monoclinic CaAs2 (space group P2_1/m, no. 11) by MS2 (remark: doubtful: it includes the strain energy of another functional's geometry) -> E_form -0.79 eV atom⁻¹
orthorhombic ZnCd2O3 (space group Cmc2_1, no. 36) by r2SCAN+rVV10 -> E_form -1.35 eV atom⁻¹
hexagonal Zr6PtSb2 (space group P-62m, no. 189) by PBEsol -> E_form -0.78 eV atom⁻¹
InBN2 (space group P-4m2) by PBEsol -> E_form -0.12 eV atom⁻¹